With rev-vdW-DF2, we obtain for the band of the Hf-N stretch of N bonded to two C and Hf (mixed with the rock of CH3 bonded to C; the highest in wavenumber of 3 such; one mode per cell) at the reacting site after the step O-H* + Hf(NEtMe)4 → O-Hf(NEtMe)3* + HNEtMe on (101) surface of α-cristobalite SiO₂ with 4.9 Q³ silanols/nm² (1.6 nm² surface cell) (remark: the product may have lower forms) an average bond length for the stretching mode of 2.029 angstrom.